Calculated properties

the reaction MoH(EtCp)2* → Mo(EtCp)2* + H* on Mo(110) was studied in optB88-vdW//rev-vdW-DF2 (remark: the same calculation in rev-vdW-DF2 missed its lab check), where its barrier height from the adsorbed reactant to the transition state equals 0.11 eV.
the reaction Al(C2H5)2(acac)* → Al(C2H5)(acac)* + C2H5* on Al/Rh-terminated RhAl(110) (acac: acetylacetonate) was studied in rev-vdW-DF2 (remark: this method missed its lab check; DFT didn't follow the whole path), where its barrier height from the adsorbed reactant to the transition state equals 0.34 eV and its apparent activation energy relative to the gas-phase reactant equals -1.32 eV.
Within RPBE//rev-vdW-DF2, SiFCH3(a) → SiCH3(a) + F(a) on the Ru(0001) facet is found to have a barrier height from the adsorbed reactant to the transition state of 0.88 eV.
scission of surface-bound CCC into surface-bound C2 and a carbon adatom on the Al/Ir termination of IrAl(110) was studied in optB88-vdW//rev-vdW-DF2 (remark: the same calculation in rev-vdW-DF2 missed its lab check), where its barrier height from the adsorbed reactant to the transition state equals 1.37 eV.
the reaction RhCp(CO)2* → RhCp(CO)* + CO* on Rh(111) precovered with 5.1 O per nm² (1.57 nm² of surface per periodic cell) was studied in r²SCAN+rVV10//rev-vdW-DF2 (remark: the same calculation in rev-vdW-DF2 missed its lab check on clean surfaces' barriers; the saddle has no imaginary mode on a rigid slab; the slab's lower magnetic state isn't used), where its barrier height from the adsorbed reactant to the transition state equals 0.04 eV, its apparent activation energy relative to the gas-phase reactant equals -3.17 eV and its TS energy shift, covered minus clean surface, gas-referenced equals 0.43 eV.
Within rev-vdW-DF2, the elementary step SiHOCH(CH3)2* → CH3CH(CH3)O* + SiH* over the Si termination of C49-TiSi2(021) indexed with a < c < b (remark: this method missed its lab check; the surface itself rearranges) is found to have a barrier height from the adsorbed reactant to the transition state of 0.16 eV.
the decomposition of surface-bound Ti(C2H5)Br3 to surface-bound TiBr3 and C2H5 on aluminum-terminated Al3Ti(110) was studied in r²SCAN+rVV10//rev-vdW-DF2 (remark: the same calculation in rev-vdW-DF2 missed its lab check), where its barrier height from the adsorbed reactant to the transition state equals 0.45 eV.
Within RPBE//rev-vdW-DF2, the reaction Ti(CH3CH(CH3)OH)(CH3CH(CH3)O)3N* → Ti(CH3CH(CH3)O)3N* + CH3CH(CH3)OH* on N/Ti-terminated TiN(100) is found to have a barrier height from the adsorbed reactant to the transition state of 0.15 eV.
Within optB88-vdW//rev-vdW-DF2, MoOCl2* → MoCl2* + O* on the Mo/N-terminated β-Mo2N(001) surface (remark: the same calculation in rev-vdW-DF2 missed its lab check) is found to have a barrier height from the adsorbed reactant to the transition state of 0.98 eV.
Within r²SCAN+rVV10//rev-vdW-DF2, the reaction chd* → cyclo[CH2CHCHCHCHCH]* + H* on Ir(111) (chd: 1,3-cyclohexadiene) (remark: the same calculation in rev-vdW-DF2 missed its lab check) is found to have a barrier height from the adsorbed reactant to the transition state of 0.40 eV and an apparent activation energy relative to the gas-phase reactant of -2.56 eV.
the reaction BCl3* → BCl2* + Cl* on Ni(111) was studied in optB88-vdW//rev-vdW-DF2 (remark: the same calculation in rev-vdW-DF2 missed its lab check), where its barrier height from the adsorbed reactant to the transition state equals 0.07 eV and its apparent activation energy relative to the gas-phase reactant equals -1.02 eV.
the elementary step CH3O* + * → CH3* + O* on TaSi2(10-12) with Si termination was studied in r²SCAN+rVV10//rev-vdW-DF2 (remark: the same calculation in rev-vdW-DF2 missed its lab check; a structure isn't fully relaxed; the surface itself rearranges), where its barrier height from the adsorbed reactant to the transition state equals 1.37 eV.
the reaction SiHI2* → SiI2* + H* on Si-terminated NbSi2(10-12) was studied in r²SCAN+rVV10//rev-vdW-DF2 (remark: the same calculation in rev-vdW-DF2 missed its lab check), where its barrier height from the adsorbed reactant to the transition state equals 0.19 eV.
the reaction Cu(acac)2* → Cu(CH3C(O)CHC(CH2)O)(acac)* + H* on Al-terminated θ-CuAl2(001) precovered with 5.5 CH3 per nm² (1.83 nm² cell, acac: acetylacetonate) was studied in rev-vdW-DF2 (remark: this method missed its lab check on clean surfaces' barriers; a bond is so stretched that an adsorbate may be little more than its pieces; the layer rearranges into a higher form than its reference, and a lower one may exist; the surface itself rearranges), where its barrier height from the adsorbed reactant to the transition state equals 0.99 eV.
the reaction Al(C2H5)2Cl* → Al(C2H5)Cl* + C2H5* on Al-terminated RuAl(100) was studied in optB88-vdW//rev-vdW-DF2 (remark: the same calculation in rev-vdW-DF2 missed its lab check; the saddle has no imaginary mode on a rigid slab), where its barrier height from the adsorbed reactant to the transition state equals 0.68 eV and its apparent activation energy relative to the gas-phase reactant equals -1.31 eV.
the decomposition of adsorbed SiCl2N(C(CH3)(NCH(CH3)2))(CH(CH3)2) to adsorbed N,N'-diisopropylacetamidinate and adsorbed SiCl2 on the silicon-terminated (111) surface of CoSi2 (iPr-amd: N,N'-diisopropylacetamidinate) was studied in RPBE//rev-vdW-DF2, where its barrier height from the adsorbed reactant to the transition state equals 1.24 eV.
the reaction CHOH* → HCO* + H* on W(110) was studied in r²SCAN+rVV10//rev-vdW-DF2 (remark: the same calculation in rev-vdW-DF2 missed its lab check), where its barrier height from the adsorbed reactant to the transition state equals 0.69 eV.
CF2C(O)O(a) → CFC(O)O(a) + F(a) on the Cu(111) facet was studied in RPBE//rev-vdW-DF2, where its barrier height from the adsorbed reactant to the transition state equals 0.71 eV.
CHOH* → HCO* + H* on Al/Co-terminated CoAl(110) was studied in r²SCAN+rVV10//rev-vdW-DF2 (remark: the same calculation in rev-vdW-DF2 missed its lab check; the slab's lower magnetic state isn't used), where its barrier height from the adsorbed reactant to the transition state equals 0.67 eV.
H transfer from adsorbed CH3CH2CH3 to the Mo/Si-terminated tetragonal MoSi2(110) surface to give CH3CH2CH2* and H* was studied in optB88-vdW//rev-vdW-DF2 (remark: the same calculation in rev-vdW-DF2 missed its lab check), where its barrier height from the adsorbed reactant to the transition state equals 1.08 eV and its apparent activation energy relative to the gas-phase reactant equals 0.53 eV.
Within rev-vdW-DF2, the elementary step CH2N* + * → HCN* + H* on Mo5Si3(110) with Si termination (remark: this method missed its lab check; the barrier may be too low, as DFT didn't follow the whole path) is found to have a barrier height from the adsorbed reactant to the transition state of 1.13 eV.
BBB* dissociation to B2* + B* on the (110) face of the γ phase of TiAl, Al-terminated was studied in rev-vdW-DF2 (remark: this method missed its lab check; the saddle has no imaginary mode on a rigid slab; the surface itself rearranges), where its barrier height from the adsorbed reactant to the transition state equals 1.27 eV.
Within optB88-vdW//rev-vdW-DF2, HfCl4* → HfCl3* + Cl* on Hf/N-terminated HfN(100) (remark: the same calculation in rev-vdW-DF2 missed its lab check; the program warned about an electronic state) is found to have a barrier height from the adsorbed reactant to the transition state of 1.18 eV and an apparent activation energy relative to the gas-phase reactant of -3.35 eV.
Within rev-vdW-DF2, the reaction cyclo[C(CH3)(SiI)CHCHCHCH]* → (MeCp)* + SiI* on Si-terminated ZrSi2(021) (axes c < a < b) (remark: this method missed its lab check) is found to have a barrier height from the adsorbed reactant to the transition state of 0.23 eV.